With PBE, we obtain for Pd<sub>7</sub>Ga<sub>3</sub> (C2/m, No. 12) ((001) in-plane biaxial strain of -3%) an energy relative to the unstrained cell of 19.51 meV/atom and a mean in-plane stress, positive in tension of -6.937 GPa. Calculations on Pt<sub>4</sub>GeV (P-6m2, No. 187) ((0001) in-plane biaxial strain of +2.4%) with AM05 yield a volume of 15.1 Å³/atom. Calculations on La-123 (Ba<sub>2</sub>LaCu<sub>3</sub>O<sub>7</sub>) (10 GPa) with r2SCAN yield a theoretical band gap of 0.00 eV. Calculations on Pb2RuSnO6 (I4/m) with PBE yield a density of states within about 0.2 eV of the Fermi level of 0.447 states/eV per atom, a spin polarisation near the Fermi level of -94.78 % and a largest spin moment on one atom of 1.357 μB. Calculations on InAlP2 (R3m) with LDA yield a hole mass (harmonic mean over directions) of 0.255 m_e. Calculations on MoP<sub>2</sub> (C2/m, No. 12) with PET-OMAD-S (machine-learned potential) yield a volume of 14.3 Å³/atom. With WC, we obtain for GeHf<sub>3</sub>C<sub>3</sub>Sn (P3m1, No. 156) a density of states within about 0.2 eV of the Fermi level of 0.278 states/eV per atom. Calculations on Mn<sub>2</sub>PtPd (Pmmm, No. 47) with optB86b-vdW (remark: doubtful: it includes the strain energy of another functional's geometry) yield a formation energy of -0.28 eV/atom. With PBE, we obtain for IrCoNiSi<sub>6</sub> (I4mm, No. 107) a volume of 14.0 Å³/atom. With PW91, we obtain for a sheet of Sn2Ge2P2IBr (+0.75% biaxial strain in its plane) a theoretical smallest direct gap of 1.079 eV. With HSE06@PBE, we obtain for GeSiO<sub>4</sub> (Ima2, No. 46) a theoretical band gap of 5.84 eV. With LDA, we obtain for YNbSe<sub>2</sub>Te<sub>2</sub> (P-6m2, No. 187) (4 GPa) a theoretical band gap of 0.00 eV. Calculations on CuZr<sub>2</sub> (C2/m, No. 12) ((010) in-plane biaxial strain of -1.2%) with PBEsol yield a lattice constant a of 10.35 Å, a lattice constant b of 3.251 Å, a lattice constant c of 7.994 Å, a density of 7.315 g/cm³, a mean distance to the nearest neighbour of 2.622 Å and a shortest distance from Cu to its first shell of neighbours of 2.475 Å. With SevenNet-0 (machine-learned potential), we obtain for Rb<sub>3</sub>CuO<sub>2</sub> (R-3c, No. 167) an elastic constant C44 of 3.13 GPa. Calculations on Li<sub>2</sub>MnF<sub>6</sub> (P-42<sub>1</sub>m, No. 113) with PBEsol (remark: doubtful) yield a density of states within about 0.4 eV of the Fermi level of 0.311 states/eV per atom and a spin polarisation near the Fermi level of 78.22 %. With CHGNet 0.3.0 (machine-learned potential), we obtain for MoZr<sub>2</sub>SiO<sub>8</sub> (P-42m, No. 111) (7.5 GPa) a volume of 10.5 Å³/atom. With PBEsol, we obtain for HfZrO<sub>4</sub> (Pban, No. 50) a volume of 10.9 Å³/atom. Calculations on FeCoPdNi (Pmmm, No. 47) (under uniaxial strain of -1.5% in the [010] direction) with BLYP yield a density of states within about 0.2 eV of the Fermi level of 0.704 states/eV per atom, a spin polarisation near the Fermi level of -62.56 % and a largest spin moment on one atom of 2.901 μB. As measured, ZrSiO4 (amorphous) has a band gap of 6.0 eV. Calculations on ZrSiO<sub>4</sub> (P2/c, No. 13) with PBE0@PBE yield a theoretical band gap of 6.22 eV. Calculations on TaNbN<sub>2</sub> (Imm2, No. 44) with LDA yield a theoretical band gap of 0.39 eV. Calculations on Li2Sn2C3 (R3m) (+1.6% biaxial strain in the (0001) plane) with r2SCAN yield a theoretical band gap of 0.00 eV. With MACE-MPA-0 (machine-learned potential), we obtain for AuAg<sub>2</sub>In (P-6m2, No. 187) a lowest optical phonon at the zone centre (negative if imaginary) of 43.88 cm⁻¹. Experiment gives SnO (romarchite, P4/nmm) a formation enthalpy of -285.8 kJ/mol, or -1.481 eV/atom. With vdW-DF, we obtain for SnO (Cmc21) a formation energy of -1.34 eV/atom. With PET-MAD-S 1.6 (machine-learned potential), we obtain for Ag3InGa2C3 (P-62m) a formation energy of 0.55 eV/atom. Calculations on GaYBN3 (P3m1) with PBEsol0 yield a theoretical band gap of 3.24 eV. With PBEsol, we obtain for Sn<sub>2</sub>SSe (R-3m, No. 166) (keeping the Pb<sub>2</sub>SSe lattice) a lowest optical phonon at the zone centre (negative if imaginary) of -65.28 cm⁻¹. Calculations on K<sub>4</sub>Mn<sub>3</sub>O<sub>6</sub> (P-1, No. 2) with PBE+U yield a largest spin moment on one atom of 3.710 μB. Calculations on HfTa2C3 (Immm) (+1.5% biaxial strain in the (001) plane) with PBEsol yield a lattice constant a of 3.224 Å, a lattice constant b of 4.554 Å, a lattice constant c of 9.448 Å, a density of 13.80 g/cm³, a mean distance to the nearest neighbour of 2.248 Å and a shortest distance from Ta to its first shell of neighbours of 2.242 Å. Calculations on Mg<sub>3</sub>Cd (Pm-3m, No. 221) (under uniaxial strain of +2.4% in the [001] direction) with PBEsol yield a volume of 21.5 Å³/atom. With PBE, we obtain for AlSc<sub>3</sub>N<sub>4</sub> (Pmmm, No. 47) a volume of 10.9 Å³/atom. Calculations on TaW<sub>2</sub>N<sub>3</sub> (R32, No. 155) ((0001) in-plane biaxial strain of +1%) with r2SCAN yield a volume of 10.6 Å³/atom. With PBE, we obtain for CoNi<sub>4</sub>Pd<sub>5</sub> (P-6m2, No. 187) (keeping the CoNi<sub>4</sub>Cu<sub>5</sub> lattice) a density of states within about 0.2 eV of the Fermi level of 1.366 states/eV per atom, a spin polarisation near the Fermi level of -71.96 % and a largest spin moment on one atom of 1.792 μB.